Computed values

At the r2SCAN+rVV10 level, RbB$_{2}$F$_{7}$ [P2/c] shows a formation energy per atom of -3.2 eV/atom. At the r²SCAN level, KH3Se2 [Cm] shows a formation energy per atom of -0.4 eV/atom. According to r2SCAN+rVV10, RbCl$_{3}$ [Pnma] has a formation energy per atom of -1.3 eV/atom. At the DFT-LDA level, LuTe3 [Cmcm] shows a formation energy per atom of -0.8 eV/atom.